Computed values

According to PBEsol on HSE06 geometries, an N dangling bond (backed by two Si) (charge -1; 1.8 Å into the amorphous SiO2 from the interface; nearest its centre are N at 0.0 Å, Si at 1.6 Å and Si at 1.6 Å) in a stack of SiO2/Si(001) structure after nitridation (remark: atoms' shifts narrowly missed their lab check; one small model of the interface) has an initial-state Si 2p XPS shift produced by the defect at a single atomic site 3.7 Å from its center of -0.57 eV.